1. FeScSi(100) surface (I4/mmm), 5.8 Å film: PBEsol+DMFT largest lasting moment of a d shell in the paramagnet 0.976 μB, largest instantaneous moment of a d shell 1.907 μB, mass enhancement of the quasiparticles 1.693
2. Ga9Co2Sr (P6/mmm): PBEsol+DMFT largest lasting moment of a d shell in the paramagnet 0.000 μB, largest instantaneous moment of a d shell 1.347 μB
3. Ta2Nb3VC3 (P3m1), neutral V vacancy, 36-atom cell: PBEsol+DMFT largest lasting moment of a d shell in the paramagnet 0.139 μB, largest instantaneous moment of a d shell 1.772 μB
4. Ni5Rh3 (Cmmm): PBEsol+DMFT largest lasting moment of a d shell in the paramagnet 0.270 μB, largest instantaneous moment of a d shell 1.273 μB, mass enhancement of the quasiparticles 1.661
5. CrRbI3(100) surface (C2/m), 20.4 Å film: PBEsol+DMFT largest lasting moment of a d shell in the paramagnet 4.070 μB, largest instantaneous moment of a d shell 4.135 μB
6. W2Rh3Co3 (P-6m2), neutral H interstitial, 24-atom cell: PBEsol+DMFT largest lasting moment of a d shell in the paramagnet 0.309 μB, largest instantaneous moment of a d shell 1.496 μB
7. Ru2Sr3LiO9 (P-3), neutral Ru monovacancy (V_Ru), 45-atom cell: PBEsol+DMFT largest lasting moment of a d shell in the paramagnet 1.381 μB, largest instantaneous moment of a d shell 2.039 μB
8. Ir9CrNb2 (P4/mmm): PBEsol+DMFT largest lasting moment of a d shell in the paramagnet 1.415 μB, largest instantaneous moment of a d shell 2.465 μB
9. Co3FeB4 (Cmc2_1): PBEsol+DMFT largest lasting moment of a d shell in the paramagnet 0.434 μB, largest instantaneous moment of a d shell 1.727 μB, mass enhancement of the quasiparticles 1.421
10. SnNb6S8 (P-3), O incorporated on the S sublattice (O_S) (6-fold site), 1 in 16: PBEsol+DMFT largest lasting moment of a d shell in the paramagnet 0.101 μB, largest instantaneous moment of a d shell 1.650 μB
11. CsCl-type InPd, Mo incorporated on the In sublattice (Mo_In), 1 in 16: PBEsol+DMFT largest lasting moment of a d shell in the paramagnet 2.671 μB, largest instantaneous moment of a d shell 3.101 μB
12. B2 RhAl (Pm-3m): PBEsol+DMFT largest lasting moment of a d shell in the paramagnet 0.038 μB, largest instantaneous moment of a d shell 1.120 μB
13. L21 AlFeCo2: PBEsol+DMFT largest lasting moment of a d shell in the paramagnet 2.546 μB, largest instantaneous moment of a d shell 2.762 μB
14. GaTi3O (Cmcm), Zr incorporated on the Ti sublattice (Zr_Ti) (site 2 of 2), 1 in 18: PBEsol+DMFT largest lasting moment of a d shell in the paramagnet 0.173 μB, largest instantaneous moment of a d shell 1.620 μB
15. RhKSe2 (C2/m): PBEsol+DMFT largest lasting moment of a d shell in the paramagnet 0.033 μB, largest instantaneous moment of a d shell 1.165 μB
16. RhIn2 (Fm-3m): PBEsol+DMFT largest lasting moment of a d shell in the paramagnet 0.050 μB, largest instantaneous moment of a d shell 1.109 μB, mass enhancement of the quasiparticles 1.056